Simulation summary

[r2SCAN meta-GGA] Sr-Ga-Al compound Sr₃Ga₄Al₂ (C2/m): N(E_F) = 0.36 per eV per atom
[r2SCAN meta-GGA] Ca3NiZn (C2/m): N(E_F) = 0.65 per eV per atom
[r2SCAN meta-GGA] GdCuSb₂ (gadolinium copper antimonide) (P4/nmm): N(E_F) = 0.30 per eV per atom
[r2SCAN meta-GGA] La8PdAg2 (C2/m): N(E_F) = 0.84 per eV per atom
[r2SCAN meta-GGA] Ta-W compound Ta₇W (R3̄m): N(E_F) = 1.12 per eV per atom
[r2SCAN meta-GGA] Sc₆CO₂N₂ (C2/m): N(E_F) = 0.28 per eV per atom
[r2SCAN meta-GGA] ullmannite-type NiSbSe: N(E_F) = 0.46 per eV per atom
[r2SCAN meta-GGA] La-Ru-Ir compound La₅Ru₂Ir (I4/mcm): N(E_F) = 0.83 per eV per atom
[r2SCAN meta-GGA] Sc2ZnSb (Amm2): N(E_F) = 0.67 per eV per atom
[r²SCAN+rVV10] SbAs₂ (C2/m): N(E_F) = 0.068 per eV per atom
[r2SCAN meta-GGA] Ba-Au compound BaAu₁₁ (I4₁/amd): N(E_F) = 0.29 per eV per atom
[r2SCAN meta-GGA] La-Pt-Zn compound La₆PtZn₅ (Cmmm): N(E_F) = 0.76 per eV per atom
[r2SCAN meta-GGA] ScRh₃Si₂ (scandium rhodium silicide) (Imma): N(E_F) = 0.19 per eV per atom
[r2SCAN meta-GGA] Ba-Y-Pt compound BaY₂Pt₉ (R3̄m): N(E_F) = 0.69 per eV per atom
[r2SCAN meta-GGA] Sr-Pd compound Sr₂Pd₃ (Immm): N(E_F) = 0.32 per eV per atom
[r2SCAN meta-GGA] Y3Si4 (Cmcm): N(E_F) = 0.29 per eV per atom